Relaxed structures from a DFT study of Ru on Al's site in GaAlAs2 (P-4m2)

They can include metastable forms and reference structures, such as a clean host or a free molecule. Learned potentials proposed many of the starting structures, and made any amorphous part.

A periodic cell (Al11As24Ga12Ru, charge -3, net moment 2 μB), relaxed in HSE06:
48
Lattice="-4.0142 -8.0284 -5.6691 4.0142 -8.0284 5.6691 -8.0284 4.0142 5.6691" pbc="T T T"
Al -6.031 -6.032 -2.87
Al -2.003 -9.937 -2.765
As -2.032 -12.02 -1.455
As -1.986 -7.876 -1.49
As -1.979 -4.168 -1.502
As -6.001 -8.013 -1.396
As -5.988 -4.044 -1.431
Ga -3.914 -3.989 -0.051
Ga -0.042 -16.018 0.016
Ga -0.044 -12.105 0.024
Ga -0.073 -8.063 -0.017
Ga -8.03 -7.997 0.007
Ga -3.918 -8.043 -0.021
Ga -7.973 -3.955 0.043
Ga -0.079 -3.962 -0.009
As -0.06 -14.068 1.422
As -0.003 -10.083 1.425
As -4.013 -6.006 1.404
As 0.014 -6.013 1.385
As -3.964 -1.989 1.439
As 0.044 -1.96 1.442
As -4.031 -10.055 1.451
As -8.027 -6.003 1.453
As -7.995 -2.003 1.483
Ru -10.067 -2.01 2.667
Al -1.996 -10.068 2.84
Al -1.989 -6.008 2.799
Al 1.981 -6.019 2.835
Al -5.992 -1.982 2.814
Al -1.963 -1.965 2.837
Al -6.027 -10.052 2.877
Al 1.962 -10.135 2.894
Al -6 -6.025 2.851
As 1.986 -8.053 4.203
As -1.994 -8.015 4.207
As -6.036 -3.999 4.246
As -2.014 -4.001 4.24
As -6.018 -12.055 4.291
As -6.024 -8.032 4.276
As -6.044 0.008 4.267
Ga -3.977 -8.09 5.703
Ga 0.003 -8.029 5.665
Ga -4.034 -4.032 5.679
Ga -0.005 -4.021 5.679
As -4.064 -6.041 7.108
As -0.062 -6.029 7.104
As -4.015 -2.002 7.097
Al -2.057 -6.017 8.524

A periodic cell (Al11As24Ga12Ru, charge -2, net moment 1 μB), relaxed in HSE06 with forces of up to 0.12 eV/Å left:
48
Lattice="-4.0142 -8.0284 -5.6691 4.0142 -8.0284 5.6691 -8.0284 4.0142 5.6691" pbc="T T T"
Al -5.988 -6.028 -2.865
Ru -2.132 -6.015 -2.874
Al -2.007 -9.943 -2.797
As -2.034 -12.014 -1.468
As -5.997 -8.016 -1.406
As -1.989 -7.93 -1.416
As -1.944 -4.116 -1.426
As -5.989 -4.037 -1.419
Ga -0.031 -12.076 -0.029
Ga -0.036 -8.056 0.013
Ga -8.021 -7.997 0.002
Ga -3.953 -8.05 0.009
Ga -3.938 -4.013 -0.017
Ga -0.012 -3.971 0.027
Ga -7.996 -3.942 0.031
As -0.04 -14.064 1.346
As -4.018 -10.061 1.449
As 0.01 -10.086 1.416
As -8.029 -5.99 1.432
As -4.013 -6.021 1.426
As 0.018 -6.017 1.411
As -4.01 -2.003 1.434
As 0.017 -1.955 1.441
As -8.108 -1.987 1.49
Al -1.985 -10.064 2.84
Al -6.016 -6.013 2.843
Al -1.991 -6.015 2.818
Al 1.998 -6.025 2.834
Al -6.057 -1.989 2.807
Al -1.996 -1.98 2.837
Al 2.001 -10.126 2.853
Al -6.024 -10.044 2.859
As 1.985 -8.068 4.198
As -6.016 -8.024 4.248
As -1.996 -8.026 4.219
As -6.037 -3.997 4.248
As -2.011 -4.006 4.241
As -6.017 -12.049 4.263
As -6.025 0.006 4.256
Ga 3.982 -8.015 5.645
Ga -3.988 -8.081 5.687
Ga 0.004 -8.037 5.663
Ga -4.028 -4.017 5.669
Ga 0.002 -4.023 5.673
As -4.025 -6.034 7.085
As -0.015 -6.033 7.098
As -4.01 -1.997 7.09
Al -2.023 -6.018 8.51

A periodic cell (Al11As24Ga12Ru, charge -2, net moment 3 μB), relaxed in HSE06:
48
Lattice="-4.0142 -8.0284 -5.6691 4.0142 -8.0284 5.6691 -8.0284 4.0142 5.6691" pbc="T T T"
Al -5.982 -6.028 -2.878
Al -2.008 -9.991 -2.792
As -2.023 -12.043 -1.449
As -6.01 -8.013 -1.409
As -2.007 -8.001 -1.423
As -5.993 -4.038 -1.435
As -1.997 -4.037 -1.424
Ga -0.03 -16.025 0.003
Ga -0.028 -12.094 0.007
Ga -3.966 -8.052 0.004
Ga -0.046 -8.065 -0.005
Ga -8.034 -8.003 -0.003
Ga -7.992 -3.968 0.008
Ga -3.963 -3.986 -0.009
Ga -0.043 -3.964 0.002
As 0.027 -14.065 1.419
As -4.024 -10.057 1.45
As 0.011 -10.074 1.424
As -8.035 -6 1.43
As -4.015 -6.014 1.414
As 0 -6.014 1.385
As -8.046 -2.004 1.434
As -4.006 -1.988 1.45
As 0.021 -1.969 1.441
Al -1.988 -10.058 2.838
Al -6.018 -6.02 2.837
Al -1.994 -6.01 2.811
Al 1.983 -6.019 2.82
Ru -10.035 -2.004 2.831
Al -6.047 -1.989 2.811
Al -1.988 -1.982 2.843
Al 1.993 -10.08 2.869
Al -6.03 -10.048 2.858
As -6.026 -8.027 4.249
As -1.994 -8.017 4.213
As 1.994 -8.031 4.21
As -6.039 -4.003 4.241
As -2.014 -4.008 4.244
As -6.025 -12.053 4.26
As -6.042 0.007 4.252
Ga -3.989 -8.073 5.674
Ga 0.004 -8.032 5.663
Ga -4.033 -4.023 5.671
Ga 0.001 -4.021 5.673
As -4.035 -6.038 7.089
As -0.015 -6.029 7.097
As -4.017 -2.001 7.087
Al -2.028 -6.018 8.506

A periodic cell (Al11As24Ga12Ru, net moment 1 μB), relaxed in DD-RSH-CAM:
48
Lattice="-4.0142 -8.0284 -5.6691 4.0142 -8.0284 5.6691 -8.0284 4.0142 5.6691" pbc="T T T"
Al -6.098 -6.015 -2.827
As -1.997 -7.938 -1.514
As -2.014 -4.118 -1.504
As -1.999 -12.028 -1.435
As -6.023 -8.031 -1.446
As -6.052 -4.002 -1.43
Ga -0.002 -16.038 0.013
Ga -0.004 -12.057 0.019
Ga -3.998 -8.011 -0.04
Ga -8.037 -4.001 0.038
Ga -4.014 -4.034 -0.042
As -4.014 -10.024 1.403
As -0.022 -10.024 1.4
As -8.009 -6.034 1.425
As -4.018 -6.022 1.409
As -0.002 -6.029 1.422
As -3.962 -2.025 1.395
As 0.008 -2.017 1.384
As -0.053 -14.05 1.506
As -7.985 -2.013 1.52
Ru -10.042 -2.007 2.744
Al -6.016 -10.031 2.832
Al -2.017 -10.029 2.827
Al -10.03 -6.005 2.796
Al -6.008 -6.034 2.844
Al -2.012 -6.026 2.825
Al -5.941 -2.02 2.835
Al -1.977 -2.01 2.819
As -2.018 -8.031 4.241
As 2.005 -8.046 4.239
As -6.001 -4.022 4.237
As -2.007 -4.016 4.224
As -6.008 -0.008 4.229
As -6.018 -12.029 4.254
As -6.023 -8.04 4.258
Ga -8.035 -3.998 5.627
Ga -8.039 -0.03 5.624
Ga -4.016 -8.053 5.701
Ga -0.005 -8.033 5.663
Ga -4.003 -4.024 5.672
Ga -0.002 -4.008 5.655
Ga -4.007 -0.009 5.665
As -4.02 -6.029 7.101
As -0.046 -6.017 7.077
As -4.013 -2.012 7.094
Al -6.041 -6.047 8.474
Al -2.023 -6.014 8.519
Al -6.023 -2.01 8.497

A periodic cell (Al11As24Ga12Ru, charge -1, net moment 2 μB), relaxed in DD-RSH-CAM:
48
Lattice="-4.0142 -8.0284 -5.6691 4.0142 -8.0284 5.6691 -8.0284 4.0142 5.6691" pbc="T T T"
Al -6.011 -6.027 -2.871
Al -2.007 -9.94 -2.821
As -2.021 -12 -1.459
As -6.011 -8.011 -1.419
As -1.999 -7.915 -1.387
As -2.016 -4.131 -1.393
As -6.006 -4.032 -1.449
Ga -0.012 -16.028 -0.009
Ga -0.024 -12.071 -0.013
Ga -8.036 -8.013 -0.006
Ga -3.997 -8.028 0.024
Ga -0.009 -8.035 0.021
Ga -8 -3.99 -0.008
Ga -4.01 -4 0.015
Ga -0.017 -4.003 0.011
As -0.002 -14.046 1.421
As -4.02 -10.05 1.446
As 0.008 -10.064 1.418
As -8.033 -6.007 1.428
As -4.027 -6.009 1.441
As 0.012 -6.015 1.439
As -8.027 -2.009 1.422
As -3.996 -1.992 1.449
As 0.013 -1.976 1.422
Al 2 -10.133 2.845
Al -6.032 -10.043 2.844
Al -1.991 -10.047 2.832
Al -6.03 -6.017 2.849
Al -2.004 -6.008 2.828
Al 2.006 -6.021 2.846
Ru -10.04 -2.007 2.808
Al -6.034 -2.001 2.81
Al -1.984 -1.985 2.843
As -6.017 -12.05 4.245
As 2.005 -8.073 4.213
As -6.028 -8.032 4.24
As -1.991 -8.021 4.214
As -6.031 -4.002 4.241
As -2.014 -4.003 4.24
As -6.037 -0.001 4.237
Ga -3.993 -8.063 5.655
Ga 0.008 -8.036 5.664
Ga -4.028 -4.024 5.674
Ga 0 -4.013 5.668
As -4.029 -6.046 7.09
As -0.019 -6.026 7.09
As -4.022 -2.002 7.09
Al -2.023 -6.023 8.502

A periodic cell (Al11As24Ga12Ru, charge -3, net moment 2 μB), relaxed in DD-RSH-CAM:
48
Lattice="-4.0142 -8.0284 -5.6691 4.0142 -8.0284 5.6691 -8.0284 4.0142 5.6691" pbc="T T T"
Al -6.032 -6.034 -2.872
Al -2 -9.942 -2.756
As -2.031 -12.025 -1.459
As -1.987 -7.885 -1.487
As -1.976 -4.16 -1.499
As -5.998 -8.013 -1.4
As -5.991 -4.046 -1.438
Ga -3.915 -3.983 -0.053
Ga -0.046 -12.103 0.022
Ga -0.072 -8.067 -0.018
Ga -8.031 -7.994 0.005
Ga -3.917 -8.047 -0.02
Ga -7.97 -3.959 0.043
Ga -0.078 -3.959 -0.005
As -0.065 -14.07 1.418
As -0.001 -10.081 1.432
As -4.013 -6.003 1.403
As 0.014 -6.016 1.388
As -3.963 -1.994 1.449
As 0.05 -1.958 1.449
As -4.033 -10.055 1.46
As -8.027 -6.005 1.463
As -7.996 -2.001 1.477
Ru -10.071 -2.01 2.664
Al -1.996 -10.067 2.842
Al -1.99 -6.006 2.796
Al 1.984 -6.019 2.831
Al -5.998 -1.982 2.811
Al -1.959 -1.965 2.838
Al -6.03 -10.053 2.879
Al 1.96 -10.131 2.903
Al -5.998 -6.022 2.851
As -1.991 -8.012 4.201
As 1.983 -8.047 4.197
As -6.033 -3.997 4.242
As -2.016 -4.001 4.234
As -6.014 -12.058 4.287
As -6.025 -8.03 4.27
As -6.048 0.006 4.262
Ga -3.974 -8.086 5.698
Ga 0.003 -8.032 5.669
Ga 3.971 -7.992 5.68
Ga -4.032 -4.036 5.681
Ga -0.005 -4.018 5.678
As -4.068 -6.044 7.117
As -0.064 -6.027 7.107
As -4.013 -2 7.097
Al -2.057 -6.019 8.524

A periodic cell (Al11As24Ga12Ru, charge -1), relaxed in DD-RSH-CAM:
48
Lattice="-4.0142 -8.0284 -5.6691 4.0142 -8.0284 5.6691 -8.0284 4.0142 5.6691" pbc="T T T"
Ga -4.043 -7.986 -5.614
Al -6.187 -6.014 -2.81
As -1.998 -7.845 -1.58
As -2.016 -4.203 -1.581
As -2.012 -12.015 -1.429
As -6.03 -8.03 -1.429
As -6.051 -4.001 -1.418
Ga -3.958 -7.992 -0.068
Ga -3.965 -4.052 -0.078
Ga -4.025 -12.031 0.002
Ga -8.015 -8.03 0.033
Ga -0.034 -12.078 0.059
Ga -8.006 -3.961 0.093
As -4.024 -10.006 1.403
As -0.039 -10.013 1.397
As -4.019 -6.021 1.422
As -0.001 -6.023 1.417
As -3.899 -2.032 1.369
As 0.035 -2.028 1.382
As -7.991 -6.025 1.458
As -0.167 -14.05 1.554
As -7.88 -2.003 1.594
Ru -10.049 -2.006 2.563
Al 1.957 -10.09 2.833
Al -2.027 -10.035 2.829
Al -10.021 -5.966 2.828
Al -2.006 -6.022 2.826
Al 1.993 -6.019 2.84
Al -5.836 -2.015 2.843
Al -1.944 -1.998 2.818
Al -6.005 -10.027 2.868
Al -5.993 -6.039 2.881
As -2.022 -8.03 4.241
As 2.003 -8.048 4.238
As -2.01 -4.007 4.231
As -6.016 -12.018 4.308
As -6.019 -8.044 4.312
As -5.991 -4.012 4.256
As -5.995 -0.012 4.254
Ga -8.076 -3.988 5.598
Ga -8.081 -0.032 5.592
Ga -0.007 -8.026 5.665
Ga -4.001 -4.023 5.699
Ga -3.987 -8.076 5.752
As -4.043 -6.024 7.13
As -0.117 -6.016 7.09
As -4.005 -2.011 7.128
Al -2.062 -6.005 8.563

A periodic cell (Al11As24Ga12Ru, charge -2, net moment 1 μB), relaxed in DD-RSH-CAM with forces of up to 0.11 eV/Å left:
48
Lattice="-4.0142 -8.0284 -5.6691 4.0142 -8.0284 5.6691 -8.0284 4.0142 5.6691" pbc="T T T"
Al -6.028 -6.025 -2.859
Ru -2.114 -6.013 -2.911
Al -2.003 -9.959 -2.789
As -2.034 -12.022 -1.469
As -1.963 -4.105 -1.464
As -5.996 -8.02 -1.418
As -1.987 -7.943 -1.438
As -6.005 -4.03 -1.425
Ga -0.039 -12.073 -0.014
Ga -3.946 -8.054 -0.007
Ga -0.041 -8.063 -0.004
Ga -8.015 -8.001 0.005
Ga -3.943 -4.017 -0.036
Ga -0.023 -3.985 -0.002
Ga -7.99 -3.945 0.05
As -0.076 -14.043 1.382
As 0.003 -10.073 1.427
As -8.022 -6.001 1.447
As -4.01 -6.025 1.418
As 0.013 -6.021 1.404
As -3.987 -2.012 1.427
As 0.029 -1.971 1.434
As -4.026 -10.054 1.453
As -8.063 -1.984 1.503
Al -1.996 -10.055 2.839
Al -6.005 -6.021 2.847
Al -1.991 -6.013 2.813
Al 1.994 -6.022 2.831
Al -6.021 -1.997 2.801
Al -1.98 -1.985 2.83
Al 1.991 -10.108 2.861
Al -6.025 -10.042 2.87
As 1.99 -8.053 4.202
As -1.999 -8.019 4.215
As -6.028 -4.002 4.242
As -2.009 -4.007 4.234
As -6.016 -0.001 4.248
As -6.013 -12.045 4.276
As -6.015 -8.025 4.261
Ga -3.981 -8.08 5.701
Ga 0.002 -8.035 5.664
Ga 3.981 -8 5.668
Ga -4.023 -4.017 5.674
Ga 0 -4.021 5.676
As -4.033 -6.027 7.099
As -0.041 -6.031 7.106
As -4.009 -1.997 7.101
Al -2.037 -6.013 8.524

A periodic cell (Al11As24Ga12Ru, charge -2, net moment 3 μB), relaxed in DD-RSH-CAM:
48
Lattice="-4.0142 -8.0284 -5.6691 4.0142 -8.0284 5.6691 -8.0284 4.0142 5.6691" pbc="T T T"
Al -5.992 -6.03 -2.883
Al -2.005 -9.996 -2.79
As -2.025 -12.045 -1.458
As -6.008 -8.014 -1.417
As -2.006 -8.016 -1.419
As -5.993 -4.039 -1.446
As -1.997 -4.022 -1.421
Ga -0.033 -12.094 0.005
Ga -3.967 -8.056 0.005
Ga -0.043 -8.069 -0.003
Ga -8.03 -8.004 -0.002
Ga -7.986 -3.97 0.007
Ga -3.966 -3.983 -0.009
Ga -0.043 -3.961 0.002
As 0.01 -14.066 1.415
As 0.009 -10.075 1.431
As -8.033 -6.002 1.436
As -4.014 -6.016 1.417
As 0.001 -6.014 1.386
As -8.025 -2.005 1.431
As 0.025 -1.97 1.447
As -4.031 -10.057 1.458
As -4.001 -1.988 1.455
Al -1.993 -10.055 2.836
Al -6.015 -6.019 2.837
Al -1.993 -6.009 2.806
Al 1.983 -6.02 2.818
Ru -10.034 -2.005 2.83
Al -6.037 -1.988 2.812
Al -1.983 -1.983 2.841
Al 1.99 -10.074 2.872
Al -6.032 -10.049 2.866
As -6.026 -8.024 4.247
As -1.998 -8.013 4.205
As 1.991 -8.028 4.204
As -6.037 -4.003 4.236
As -2.014 -4.009 4.237
As -6.041 0.008 4.25
As -6.024 -12.056 4.261
Ga -3.987 -8.071 5.675
Ga 0 -8.031 5.662
Ga 3.979 -7.998 5.67
Ga -4.031 -4.023 5.673
Ga -0.001 -4.02 5.672
As -4.037 -6.037 7.097
As -0.023 -6.028 7.102
As -4.015 -2 7.095
Al -2.032 -6.018 8.509

A periodic cell (Al11As24Ga12Ru, net moment 1 μB), relaxed in HSE06:
48
Lattice="-4.0142 -8.0284 -5.6691 4.0142 -8.0284 5.6691 -8.0284 4.0142 5.6691" pbc="T T T"
Ga -4.016 -8.012 -5.638
Al -6.082 -6.01 -2.81
As -1.977 -7.938 -1.481
As -2.008 -4.104 -1.477
As -2.009 -12.03 -1.416
As -6.019 -8.026 -1.424
As -6.043 -3.996 -1.407
Ga -4.018 -12.034 0.009
Ga -0.008 -12.042 0.023
Ga -8.013 -8.039 0.017
Ga -3.992 -8.006 -0.023
Ga -8.039 -4.007 0.048
Ga -4.01 -4.031 -0.015
As -4.012 -10.019 1.413
As -0.017 -10.031 1.426
As -8.007 -6.033 1.436
As -4.012 -6.023 1.427
As 0 -6.021 1.431
As -3.973 -2.015 1.41
As 0.01 -2.015 1.403
As -0.042 -14.035 1.496
As -8.012 -2.02 1.534
Al 1.999 -10.05 2.824
Al -6.01 -10.032 2.85
Al -2.019 -10.023 2.846
Al -10.025 -6.003 2.816
Al -2.007 -6.021 2.846
Al 2.008 -6.025 2.841
Ru -10.051 -2.001 2.779
Al -1.981 -2.003 2.835
Al -6.007 -6.035 2.859
Al -5.955 -2.023 2.855
As -2.002 -4.009 4.247
As -6.023 -12.032 4.274
As -6.02 -8.04 4.279
As -2.021 -8.027 4.269
As 2.007 -8.038 4.266
As -5.998 -4.024 4.26
As -5.997 -0.01 4.254
Ga -8.029 -0.021 5.643
Ga -4.02 -8.052 5.722
Ga -0.005 -8.024 5.682
Ga -8.02 -4.003 5.66
Ga -3.999 -4.019 5.685
As -4.013 -6.021 7.108
As -0.036 -6.015 7.096
As -4.005 -2.014 7.11
Al -2.019 -6.019 8.535

A periodic cell (Al11As24Ga12Ru, net moment 1 μB), relaxed in DD-RSH-CAM with forces of up to 0.12 eV/Å left:
48
Lattice="-4.0142 -8.0284 -5.6691 4.0142 -8.0284 5.6691 -8.0284 4.0142 5.6691" pbc="T T T"
Al -5.988 -6 -2.805
Ru -2.004 -6.017 -2.715
As -1.963 -8.092 -1.495
As -2.058 -3.963 -1.486
As -1.997 -12.072 -1.404
As -6.01 -8.027 -1.439
As -6.052 -3.993 -1.405
Ga -4.011 -12.042 0.011
Ga 0.02 -12.028 0.028
Ga -3.979 -8.029 -0.035
Ga -8.058 -4.022 0.033
Ga -4.032 -3.997 -0.002
Ga -0.038 -4.018 -0.039
Ga -12 -3.981 0.051
As -4.009 -10.025 1.422
As -8.022 -6.048 1.423
As -4.003 -6.024 1.403
As -0.009 -6.027 1.41
As -4.039 -2 1.442
As -0.007 -2.014 1.418
As 0.115 -14.006 1.518
As 0 -10.024 1.457
As -8.135 -2.043 1.515
Al -6.015 -10.027 2.84
Al -10.031 -6.094 2.815
Al -6.008 -6.029 2.824
Al -2.01 -6.028 2.836
Al 2.003 -6.023 2.827
Al -2.011 -2.009 2.836
Al -2.015 -10.022 2.853
Al -6.052 -2.023 2.857
As -6.023 -12.037 4.239
As -6.02 -8.023 4.245
As -6.005 -4.033 4.242
As -1.996 -4.016 4.235
As -6.026 -0.006 4.24
As -2.028 -8.026 4.271
As 2.029 -7.989 4.291
Ga -4.046 -8.055 5.72
Ga -0.004 -8.021 5.685
Ga -8.021 -4.032 5.656
Ga -3.996 -4.021 5.671
Ga -4.005 -0.017 5.661
As -4.001 -6.021 7.106
As 0.029 -6.016 7.111
As -4.008 -2.017 7.098
Al -1.99 -6.02 8.518
Al -6.011 -5.948 8.509

A periodic cell (Al11As24Ga12Ru, charge +1), relaxed in HSE06:
48
Lattice="-4.0142 -8.0284 -5.6691 4.0142 -8.0284 5.6691 -8.0284 4.0142 5.6691" pbc="T T T"
Al -6.006 -6.015 -2.806
Ru -2.002 -6.021 -2.806
As -2.016 -7.993 -1.477
As -2.024 -4.062 -1.47
As -1.991 -12.039 -1.413
As -6.029 -8.036 -1.444
As -6.047 -3.995 -1.417
Ga -4.038 -8.013 -0.012
Ga -12.012 -4.036 -0.011
Ga -8.068 -4.032 -0.001
Ga -4.043 -4.028 -0.006
As -4.004 -10.03 1.396
As -0.012 -10.028 1.41
As -8.026 -6.033 1.403
As -4.015 -6.022 1.415
As 0.001 -6.027 1.427
As -4.037 -2.012 1.406
As -0.025 -2.022 1.395
As 0.098 -14.054 1.48
As -8.12 -2.006 1.465
Al -6.018 -10.03 2.806
Al -2.015 -10.026 2.831
Al -10.042 -6.039 2.78
Al -6.025 -6.018 2.822
Al -2.011 -6.025 2.834
Al -6.041 -2.019 2.849
Al -2.025 -2.018 2.824
As -6.022 -12.038 4.215
As -6.019 -8.032 4.221
As -6.016 -4.024 4.24
As -2.001 -4.018 4.233
As -6.016 -0.003 4.229
As -2.015 -8.033 4.251
As 2.017 -8.042 4.262
Ga -8.018 -0.03 5.643
Ga -7.992 -8.011 5.663
Ga -4.036 -8.014 5.659
Ga -0.004 -8.03 5.667
Ga -8.02 -3.998 5.65
Ga -4.002 -4.015 5.658
Ga 0.003 -4.013 5.659
Ga -4.014 -0.016 5.658
As -3.99 -6.023 7.079
As 0.035 -6.022 7.078
As -4.019 -2.014 7.08
Al -6.009 -6.013 8.453
Al -1.98 -6.027 8.49
Al -6.013 -2.013 8.5

A periodic cell (Al11As24Ga12Ru, atomic moments summing to 0.7 μB), relaxed in HSE06:
48
Lattice="-4.0142 -8.0284 -5.6691 4.0142 -8.0284 5.6691 -8.0284 4.0142 5.6691" pbc="T T T"
Ga -4.014 -8.016 -5.658
Al -6.089 -6.015 -2.827
As -1.996 -7.937 -1.505
As -2.014 -4.12 -1.497
As -2.003 -12.029 -1.429
As -6.026 -8.032 -1.443
As -6.049 -4.003 -1.425
Ga -0.002 -12.051 0.014
Ga -4.002 -8.008 -0.04
Ga -8.037 -4.006 0.035
Ga -4.014 -4.031 -0.039
As -4.014 -10.022 1.396
As -0.021 -10.028 1.4
As -8.01 -6.035 1.419
As -4.017 -6.021 1.406
As -0.001 -6.026 1.415
As -3.969 -2.018 1.39
As 0.008 -2.017 1.386
As -0.045 -14.049 1.492
As -7.992 -2.016 1.512
Ru -10.045 -2.007 2.744
Al -6.014 -10.031 2.832
Al -2.019 -10.031 2.826
Al -10.029 -6.004 2.798
Al -6.009 -6.033 2.843
Al -2.01 -6.026 2.823
Al -5.947 -2.019 2.836
Al -1.982 -2.01 2.818
As -2.019 -8.032 4.243
As 2.006 -8.046 4.244
As -6.003 -4.022 4.242
As -2.007 -4.016 4.228
As -6.007 -0.008 4.236
As -6.019 -12.031 4.256
As -6.019 -8.04 4.262
Ga -8.035 -4.001 5.631
Ga -8.038 -0.026 5.626
Ga -4.014 -8.052 5.701
Ga -0.007 -8.029 5.661
Ga -4.003 -4.023 5.671
Ga -0.004 -4.007 5.656
Ga -4.007 -0.013 5.668
As -4.019 -6.027 7.095
As -0.04 -6.017 7.075
As -4.012 -2.015 7.092
Al -6.038 -6.047 8.475
Al -2.022 -6.017 8.517
Al -6.024 -2.011 8.497

A periodic cell (Al11As24Ga12Ru, charge -1, atomic moments summing to 1.5 μB), relaxed in HSE06:
48
Lattice="-4.0142 -8.0284 -5.6691 4.0142 -8.0284 5.6691 -8.0284 4.0142 5.6691" pbc="T T T"
Al -6.006 -6.026 -2.865
Al -2.006 -9.942 -2.821
As -2.021 -12.001 -1.45
As -6.013 -8.014 -1.415
As -2 -7.906 -1.394
As -2.017 -4.139 -1.398
As -6.005 -4.03 -1.439
Ga -0.009 -16.032 -0.005
Ga -0.019 -12.068 -0.011
Ga -8.034 -8.017 -0.003
Ga -3.995 -8.023 0.019
Ga -0.013 -8.034 0.018
Ga -8.004 -3.991 -0.007
Ga -4.006 -4.002 0.014
Ga -0.021 -4.002 0.007
As 0.004 -14.046 1.419
As 0.008 -10.063 1.415
As -4.02 -10.046 1.436
As -8.032 -6.007 1.422
As -4.026 -6.01 1.439
As 0.012 -6.013 1.431
As -8.033 -2.013 1.426
As -4.001 -1.989 1.44
As 0.013 -1.979 1.421
Al 2.002 -10.132 2.845
Al -6.029 -10.043 2.842
Al -1.993 -10.048 2.832
Al -6.03 -6.018 2.848
Al -2.001 -6.009 2.828
Al 2.003 -6.022 2.847
Ru -10.042 -2.007 2.799
Al -6.035 -2 2.816
Al -1.989 -1.986 2.84
As -6.019 -12.05 4.248
As 2.007 -8.072 4.222
As -6.024 -8.033 4.245
As -1.996 -8.023 4.219
As -6.033 -4.004 4.246
As -2.012 -4.004 4.244
As -6.034 0.001 4.245
Ga -3.995 -8.065 5.661
Ga 0.005 -8.031 5.662
Ga -4.027 -4.024 5.673
Ga -0.001 -4.012 5.669
As -4.027 -6.045 7.085
As -0.014 -6.025 7.089
As -4.022 -2.006 7.089
Al -2.022 -6.024 8.502

A periodic cell (Al11As24Ga12Ru, charge -2, atomic moments summing to 2.2 μB), relaxed in HSE06:
48
Lattice="-4.0142 -8.0284 -5.6691 4.0142 -8.0284 5.6691 -8.0284 4.0142 5.6691" pbc="T T T"
Al -5.983 -6.027 -2.88
Al -2.006 -9.989 -2.792
Ru -2.007 -6.017 -2.836
As -2.02 -12.037 -1.446
As -6.007 -8.012 -1.412
As -2.007 -7.997 -1.422
As -5.998 -4.037 -1.44
As -1.991 -4.043 -1.421
Ga -0.03 -16.021 0.005
Ga -0.023 -12.095 0.01
Ga -0.045 -8.062 -0.005
Ga -8.031 -8.007 -0.004
Ga -3.969 -8.048 0.005
Ga -7.994 -3.976 0.01
Ga -3.967 -3.982 -0.017
Ga -0.039 -3.968 0.007
As 0.031 -14.064 1.423
As -4.03 -10.058 1.448
As 0.012 -10.071 1.423
As -8.032 -6.008 1.433
As -4.016 -6.007 1.411
As 0.005 -6.017 1.393
As -8.049 -2.007 1.432
As -4.008 -1.985 1.445
As 0.023 -1.967 1.44
Al -1.99 -10.057 2.831
Al -6.015 -6.022 2.84
Al -1.995 -6.009 2.809
Al 1.986 -6.018 2.829
Al -6.048 -1.99 2.806
Al -1.989 -1.979 2.836
Al 1.992 -10.085 2.872
Al -6.035 -10.048 2.858
As -1.997 -8.019 4.209
As 1.993 -8.036 4.212
As -6.038 -4.002 4.239
As -2.014 -4.004 4.239
As -6.026 -12.053 4.262
As -6.023 -8.03 4.252
As -6.04 0.003 4.252
Ga -3.987 -8.073 5.678
Ga 0.001 -8.027 5.66
Ga -4.032 -4.028 5.67
Ga -0.002 -4.022 5.671
As -4.036 -6.037 7.094
As -0.018 -6.028 7.099
As -4.022 -2.005 7.085
Al -2.028 -6.019 8.51

A periodic cell (Al11As24Ga12Ru, charge -3, atomic moments summing to 1.5 μB), relaxed in HSE06:
48
Lattice="-4.0142 -8.0284 -5.6691 4.0142 -8.0284 5.6691 -8.0284 4.0142 5.6691" pbc="T T T"
Al -6.03 -6.032 -2.871
Al -2.003 -9.937 -2.763
As -2.033 -12.019 -1.453
As -1.983 -7.876 -1.489
As -1.978 -4.167 -1.501
As -6.002 -8.013 -1.397
As -5.991 -4.045 -1.432
Ga -3.916 -3.988 -0.054
Ga -0.041 -16.018 0.016
Ga -0.042 -12.102 0.024
Ga -0.069 -8.061 -0.017
Ga -8.029 -7.999 0.009
Ga -3.918 -8.042 -0.024
Ga -7.975 -3.961 0.043
Ga -0.077 -3.962 -0.008
As -0.059 -14.066 1.42
As -0.003 -10.081 1.426
As -4.013 -6.005 1.402
As 0.015 -6.013 1.387
As -3.965 -1.988 1.437
As 0.045 -1.96 1.443
As -4.032 -10.054 1.451
As -8.027 -6.006 1.457
As -7.996 -2.007 1.482
Ru -10.067 -2.009 2.668
Al -1.997 -10.068 2.84
Al -1.99 -6.007 2.798
Al 1.981 -6.019 2.837
Al -5.993 -1.982 2.812
Al -1.964 -1.965 2.835
Al -6.027 -10.052 2.877
Al 1.961 -10.135 2.895
Al -5.999 -6.024 2.851
As 1.985 -8.053 4.203
As -1.995 -8.014 4.206
As -6.032 -3.998 4.246
As -2.015 -4.001 4.239
As -6.019 -12.056 4.29
As -6.022 -8.032 4.276
As -6.043 0.007 4.267
Ga -3.976 -8.092 5.705
Ga 0.001 -8.026 5.664
Ga -4.032 -4.035 5.681
Ga -0.007 -4.019 5.679
As -4.065 -6.043 7.11
As -0.062 -6.027 7.104
As -4.016 -2.004 7.099
Al -2.057 -6.019 8.524
